Simulation summary

bare amorphous InGaZnO4, surface Zn atom (bonded to 4 O; 1.6 Å below the adsorbate-free surface's top heavy atom) beside intact adsorbed SiH(NMe2)3, coverage 0.86 per nm²; PBEsol ΔSCF on r²SCAN+rVV10 geometries (remark: its lab check passed, but had no case like this; one small patch, and a learned potential made the glass; at best metastable, as a reacted form is lower; a bond of the surface opens); core-level Zn 2p3/2 binding-energy shift (relative to the substrate's own line): 0.15 eV
hydroxyl-covered wurtzite-type ZnO(0001) bearing 5.6 bridge-bonded OH groups per square nanometer, Zn atom (in C2H5O3Zn; bonded to O, and to 2 O of the surface) of the adsorbed product of the step O-ZnEt* + O3 → O-Zn(OOOEt)* (earlier: ZnEt2 binds at O-H and loses Et as C2H6), surface coverage 0.92 nm⁻²; PBEsol ΔSCF on r²SCAN+rVV10 geometries (remark: not checked against measurements; the slab has an unscreened polarization field; the product may have lower forms); core-level Zn 2p3/2 binding-energy shift (relative to Zn bonded to 2 C in gaseous ZnEt2): -3.46 eV
Mo(110)-(2×1)-O (θ = 1/2, 3-fold hollow sites), Zn atom (in C2H5Zn; bonded to C, and to 3 Mo of the surface) of reacted ZnEt2 (split into C2H5Zn (on Mo) and C2H5 (on Mo)), surface coverage 0.89 nm⁻²; r²SCAN ΔSCF on r²SCAN+rVV10 geometries (remark: not checked against measurements; other products may be lower); core-level Zn 2p3/2 binding-energy shift (relative to Zn bonded to 2 C in gaseous ZnEt2, after adding the adsorbate-free surface's work function): -1.93 eV; initial-state part of the Zn 2p3/2 shift (relative to Zn bonded to 2 C in gaseous ZnEt2, after adding the adsorbate-free surface's work function): 1.08 eV; final-state (screening) part of the Zn 2p3/2 shift (relative to Zn bonded to 2 C in gaseous ZnEt2, after adding the adsorbate-free surface's work function): -3.01 eV
bare Cu(111), Zn atom (in CH3Zn; bonded to C, and to 3 Cu of the surface) of reacted ZnMe2 (split into CH3Zn (on Cu) and CH3 (on Cu)), coverage 1.14 per nm²; r²SCAN ΔSCF on r²SCAN+rVV10 geometries (remark: not checked against measurements; other products may be lower); core-level Zn 2p3/2 binding-energy shift (relative to Zn bonded to 2 C in gaseous ZnMe2, after adding the adsorbate-free surface's work function): -2.58 eV; initial-state part of the Zn 2p3/2 shift (relative to Zn bonded to 2 C in gaseous ZnMe2, after adding the adsorbate-free surface's work function): 0.62 eV; final-state (screening) part of the Zn 2p3/2 shift (relative to Zn bonded to 2 C in gaseous ZnMe2, after adding the adsorbate-free surface's work function): -3.20 eV